{"compound": "dissociation of adsorbed Mo(C6H6)2 into adsorbed Mo(C6H6) and C6H6 on the (110) surface of tetragonal MoSi2, Mo/Si-terminated", "method": "rev-vdW-DF2", "remark": "this method puts whole depositions too far uphill", "energy of reaction with all species adsorbed separately [eV]": -1.92}
{"compound": "rearrangement of Hf(NH3)F4* into Hf(NH2)(HF)F3* on the Hf/N termination of HfN(100)", "method": "r²SCAN+rVV10//rev-vdW-DF2", "remark": "this method puts whole depositions too far uphill", "energy of reaction with all species adsorbed separately [eV]": 1.41}
{"compound": "non-crystalline Zr2Al2O7", "system": "reaction Zr-O + NH3 → Zr-NH2 + H-O of one molecule with one Zr-O bond, single representative site, r(Zr–O) = 2.02 Å, 7 O on the attacked Zr, 1 Al + 2 Zr on the leaving O, angles to the bond 106°/121°", "method": "rev-vdW-DF2 on r²SCAN+rVV10 geometries", "remark": "the same calculation in r2SCAN+rVV10 missed its lab check on reaction energies; a learned potential made the glass; other bonds change too; the search is unsure in glasses with a metal; the attacked bond doesn't fully break; includes a lasting rearrangement of the glass", "energy change on reaction, starting from the free gas and the gas-free glass (negative when favoured) [eV]": 2.20}
{"compound": "hydroxylated (101) surface of α-cristobalite SiO2, 4.9 OH nm⁻², all single silanols", "system": "reaction O-VO(OiPr)2* → O-VO(OH)(OiPr)* + MeCH=CH2 (alkene elimination; following O-H* + VO(OiPr)3 → O-VO(OiPr)2* + iPrOH; the grafted V is bonded to one O of the surface), 1.63 nm² surface cell", "method": "ωB97M-V//r²SCAN+rVV10", "remark": "not checked against measurements", "reaction energy including product desorption [eV]": 1.24, "reaction energy to separated products at the most favorable site found [eV]": 0.97, "energy of reaction to the adsorbed products (desorption not included) [eV]": 0.76, "energy required to desorb the gaseous product [eV]": 0.47}
{"compound": "otherwise hydrogen-terminated Si(001) 2x1 surface with rebonded SB-type steps", "system": "reaction SiH2CH3* + H* → SiH2* + CH4(g) (elimination from an adsorbed fragment; the group's CH3 leaves with the other site's H) at two neighbouring rebonded atoms at a step's foot (Si-SiH2CH3 and Si-H), 4.73 nm² surface cell", "method": "r²SCAN+rVV10", "remark": "not checked against measurements", "reaction energy to separated products at the most favorable site found [eV]": 0.99}
{"compound": "reaction H2O2* → 2 OH* on Ir(111) precovered with 1.9 (MeCp) per nm²", "system": "surface cell area 1.61 nm²", "method": "RPBE//rev-vdW-DF2", "remark": "not checked against measurements", "energy of reaction with all species adsorbed separately [eV]": -2.26}
{"compound": "CF3CCHC(CF2)O* dissociating to CF2CCHC(CF2)O* + F* on Al/Cu-terminated θ-CuAl2(101)", "method": "r²SCAN+rVV10//rev-vdW-DF2", "remark": "not checked against measurements", "energy of reaction with all species adsorbed separately [eV]": -1.23}
{"compound": "*CH3OH → *CH3O + *H on C6H6*-precovered Mo(321), 1.2 C6H6* nm⁻²", "system": "surface cell area 1.67 nm²", "method": "r²SCAN+rVV10//rev-vdW-DF2", "remark": "not checked against measurements", "energy of reaction with all species adsorbed separately [eV]": -2.01}
{"compound": "amorphous SiOCN with 11% H (modelled as Si40O40N18C10H14)", "system": "reaction Si-N + CH3OH → Si-OCH3 + H-N of one molecule with one Si-N bond, at one 1.74 Å bond picked for a low transition state, with the attacked Si bonded to 1 O and 3 N, and the leaving N to 3 Si at angles of 110° and 115° to the bond", "method": "PBE0-D3(BJ) on r²SCAN+rVV10 geometries", "remark": "the same calculation in r2SCAN+rVV10 missed its lab check on reaction energies; the glass is a bond-switching model; the attacked bond doesn't fully break", "energy change on reaction, starting from the free gas and the gas-free glass (negative when favoured) [eV]": -0.18}
{"compound": "x = 1.75 composition of a-SiOₓ modeled by Si40O70", "system": "reaction Si-O + HCl → Si-Cl + H-O of one molecule with one Si-O bond, cleavage of one 1.65 Å bond selected for a low-lying TS, attacked Si coordinated to 3 O and 1 Si, departing O to 2 Si, bond angle 135° at that O", "method": "rev-vdW-DF2 on r²SCAN+rVV10 geometries", "remark": "the same calculation in r2SCAN+rVV10 missed its lab check on reaction energies; the glass is a bond-switching model", "energy change on reaction, starting from the free gas and the gas-free glass (negative when favoured) [eV]": -0.21}
{"compound": "amorphous As2Se3", "system": "reaction As-Se + NH3 → As-NH2 + H-Se of one molecule with one As-Se bond, at one 2.43 Å bond picked for a low transition state and for a low product, with the attacked As bonded to 3 Se, and the leaving Se to 2 As at an angle of 91° to the bond", "method": "r²SCAN on r²SCAN+rVV10 geometries", "remark": "the same calculation in r2SCAN+rVV10 missed its lab check on reaction energies; a learned potential made the glass", "energy change on reaction, starting from the free gas and the gas-free glass (negative when favoured) [eV]": 0.66}
{"compound": "non-crystalline ZrO2", "system": "reaction Zr-O + HBr → Zr-Br + H-O of one molecule with one Zr-O bond, one typical site with d(Zr–O) = 2.38 Å, CN(attacked Zr) = 6 O, CN(leaving O) = 4 Zr, ∠Zr–O–Zr = 86°, 92° and 92° to this bond", "method": "r²SCAN on r²SCAN+rVV10 geometries", "remark": "the same calculation in r2SCAN+rVV10 missed its lab check on reaction energies; a learned potential made the glass; other bonds change too; the search is unsure in glasses with a metal; the molecule falls apart with no barrier", "energy change on reaction, starting from the free gas and the gas-free glass (negative when favoured) [eV]": 2.32}
{"compound": "reaction Si3H8* → SiH3SiH2* + SiH3* on Ni-terminated δ-Ni2Si(100) (axes b < a < c) precovered with 2.9 CH2CHCH2 per nm²", "system": "surface cell area 1.05 nm²", "method": "r²SCAN+rVV10//rev-vdW-DF2", "remark": "not checked against measurements; the layer rearranges into a higher form than its reference, and a lower one may exist; an adsorbate has partly split; it may split as it lands", "energy of reaction with all species adsorbed separately [eV]": -0.89}
{"compound": "cleavage of chlorine from surface-bound SiCl2I2, with SiClI2 and Cl both staying adsorbed, on Mo5Si3(110) terminated by silicon", "method": "r²SCAN+rVV10//rev-vdW-DF2", "remark": "not checked against measurements", "energy of reaction with all species adsorbed separately [eV]": -1.67}
{"compound": "fluorinated silicate glass (SiOF) containing 7 at.% F (Si36F8O68 cell)", "system": "reaction Si-O + HBr → Si-Br + H-O of one molecule with one Si-O bond, site selected for a low-lying product state, Si–O distance 1.63 Å, first shell of 4 O for the attacked Si and 2 Si for the leaving O, Si–O–Si = 128°", "method": "PBE0-D3(BJ) on r²SCAN+rVV10 geometries", "remark": "the same calculation in r2SCAN+rVV10 missed its lab check on reaction energies; the glass is a bond-switching model", "energy change on reaction, starting from the free gas and the gas-free glass (negative when favoured) [eV]": -0.22}
{"compound": "bare α-Al2O3(1-102)", "system": "etch step SF4(g) → F (on 1 Al) + SF3 (on 1 O) (SF4 breaking its S-F bond), 1.22 nm² cell", "method": "rev-vdW-DF2//r²SCAN+rVV10", "remark": "not checked against measurements", "ΔE (separated reactants → product) [eV]": -1.73}